Computed values

Calculations on the band of the bend of OH bonded to Hf (the lower in wavenumber of 2 such; one mode per cell) at the reacting site after the step O-Hf(NEtMe)(OH)2* + H2O → O-Hf(OH)3* + HNEtMe (earlier: Hf(NEtMe)4 binds at O-H and loses NEtMe as HNEtMe, then H2O replaces the grafted group's NEtMe with OH, releasing HNEtMe (twice)) on (101) surface of α-cristobalite SiO2 with 4.9 Q³ silanols/nm² (1.6 nm² cell) with DFT-PBEsol (remark: not checked against measurements; the product may have lower forms; less sure, as it couples to atoms that were held; rough, from few k-points) yield a sum of the two in-plane components of the infrared intensity per cell of 130 km/mol.